First-principles data

Within rev-vdW-DF2, SiBr2CH3 adsorbed on the (110) facet of Mo5Si3 with Si as the terminating layer is found to have a net QTAIM charge on the adsorbate of -0.30 e, an adsorption-induced work function shift Δφ for a surface area of 1.01 nm² per adsorbate of -0.04 eV and a highest harmonic vibrational frequency of the adsorbate of 3024 1/cm.